Computed values

Compound  Symmetry  Functional  Remark  Direction-averaged hole mass m_h (harmonic mean) [m_0]
rhombohedral CsInS2  R-3m  AK13  doubtful  1.081